When LaTaRu2 in P4/mmm, No. 123 is calculated with r²SCAN, the states at Fermi level with spin-orbit coupling is 0.77 per eV per atom and the cohesive energy with spin-orbit coupling is 6.17 eV/atom.

We ran r²SCAN on Sc2AuAl in P4/mmm, No. 123 and found that its states at Fermi level with spin-orbit coupling is 0.51 per eV per atom.